Calculated properties

DFT (PBE) gives In3Ga2N4As (No. 44) (remark: doubtful: it includes the strain energy of another functional's geometry) a ΔHf of 0.05 eV atom⁻¹.
DFT (PBEsol) gives a sheet of WMoSe4 a ΔHf of -0.53 eV atom⁻¹.